Q: What does LAK give for Nb3B4 in Immm (remark: not checked against measurements)?
A: The areal ballistic conductance for transport normal to the (111) plane is 0.721 ×10¹⁵ S/m² and the average Sharvin conductance per unit area over all plane orientations is 0.705 ×10¹⁵ S/m².

Task: estimate the PBEsol ΔSCF on r2SCAN+rVV10 geometries result for a surface O atom (bonded to 2 Cu, and to Si of the adsorbate; 0.3 Å above the adsorbate-free surface's top heavy atom) beside reacted SiH3(NiPr2) (split into C6H16NSi (on Cu and O) and H (on Cu)) on bare Cu2O(111) (coverage 0.81 per nm²) (remark: its lab check passed, but had no case like this; another termination may be more stable; the surface is metastable, as it has a lower form; includes a rearrangement of the slab; other products may be lower).
Answer: O 1s binding energy (referenced to the vacuum level of the adsorbate-free surface, calibrated to one measured line) 536.39 eV and ΔBE(O 1s) vs. the substrate peak 0.38 eV

Q: What does r2SCAN+rVV10//rev-vdW-DF2 give for MoCp(CO)2(NO) adsorbed on Mo(321) precovered with 10.8 NH per nm² (1.67 nm² cell) (remark: the same calculation in rev-vdW-DF2 missed its lab check on clean surfaces; the surface itself rearranges; an adsorbed state may be short-lived; it may split as it lands)?
A: The adsorption energy E_ads (negative = bound) is -2.05 eV.

Task: estimate the r2SCAN+rVV10 result for a T-phase (P4mm) BaTiO₃ (001) layer between two grounded Pt (001) contacts (17 cation planes thick, ending in BaO, fcc Pt strained to fit the film, abrupt single-domain model, with Sr in place of all the outermost cations at its top interface) (remark: not checked against measurements; such voltages were far off in lab checks, mostly with the wrong sign).
Answer: built-in potential V_bi (n-type Schottky barrier at the top electrode minus that at the bottom, at D = 0) -0.19 V

Task: estimate the B3LYP-D4/C-PCM with no outer waters result for Ge(C₆H₄NO₂)(OH)₄⁻ (aq) (octahedral, singlet, ligand bound by 1 carboxyl O and 1 ring N; ligand, in any protonation state: picolinate).
Answer: highest harmonic frequency 3808 1/cm

Task: estimate the rev-vdW-DF2 result for Sb_Ti in C49-TiSi₂(021) (Si termination, site depth 4.5 Å) (axes a < c < b) (remark: this method missed its lab check on pure metals; the real surface would probably be partly covered by its own adatoms; metastable, as a structure with a displaced host atom lies over 1 eV lower).
Answer: E_form(Sb_Ti) with respect to SbH₃(g) − 3/2 H₂(g) and solid Ti 4.07 eV

Q: What does LAK on r2SCAN geometries give for an In atom (bonded to 6 O; to 5 O without the defect; 2.85 Å from the defect) at interstitial H (charge -1; as a hydroxyl; nearest metals Ga at 2.6 Å, Ga at 2.7 Å, In at 2.9 Å, Ga at 3.0 Å and Ga at 3.4 Å) in InGaZnO₄ in the amorphous phase (remark: such values missed their lab check, which had only other elements; a learned potential made the glass; metals trap two of the electrons, and in HSE06 such forms are almost never as stable as charge +1; includes a lasting rearrangement of the glass)?
A: The ¹¹⁵In quadrupolar coupling constant C_Q is 309 MHz.

Task: estimate the PBEsol on r2SCAN geometries result for Ru diffusion by exchange with a vacancy in Ni₂Al₃ in P-3m1 (on Al's site, paired with a vacancy of Al) (remark: the same calculation in r2SCAN missed its lab check).
Answer: activation energy of diffusion at a fixed vacancy concentration 0.99 eV

Q: What does rev-vdW-DF2 give for the reaction Ti(CH₃CH(CH₃)O)* → Ti* + CH₃CH(CH₃)O* on Si/Ti-terminated Ti₅Si₃(0001) (remark: the program warned about an electronic state)?
A: The d(Ti–O) at the transition state for the bond being cleaved is 3.36 Å, the magnitude of the TS imaginary frequency with the slab atoms held fixed is 52 1/cm, the net Bader charge of the adsorbate at the transition state is 0.29 e and the zero-point energy contribution to the forward activation barrier is -0.02 eV.

Q: What does r2SCAN+rVV10 give for layered hexagonal (held flat) AlN with Ca on 16.7% of the cation sites and Zr on 16.7% of the cation sites (clamped to the wurtzite phase's (0001) plane at -1% biaxial strain, one quasi-random Al32Ca8Zr8N48 cell)?
A: The mean net Bader charge of Al is 2.50 e, the mean net Bader charge of Ca is 1.39 e, the mean net Bader charge of Zr is 2.29 e and the mean net Bader charge of N is -2.28 e.

Task: estimate the DFT (PBEsol) result for Ru in Fm-3m (under a constant hydrostatic pressure of 4 GPa, in shear on (111) along [11-2], other stresses relaxed, stress and strain counted from the hydrostatic state) (remark: not checked against measurements; in r2SCAN an instability sets in before the peak).
Answer: ideal shear strength (ISS) taken as the first peak in true stress 25.3 GPa and critical engineering shear strain at the stress peak 21 %

Task: estimate the DFT (r2SCAN) result for C on a Si site at the Si-terminated NiSi₂(111)/N-terminated TiN(111) coincidence interface (most stable site, one solute atom per 0.88 nm², matched at 7:12 surface cells, rotated by 10.9°, TiN strained by -2.8% and -2.8%) (remark: an idealized interface, with no sites tried inside the TiN).
Answer: shortest C-Si distance from the solute 1.89 Å, shortest C-Ni distance from the solute 1.91 Å, Bader charge on the C solute atom -2.23 e and Voronoi polyhedral volume of the C solute atom 10.3 Å^3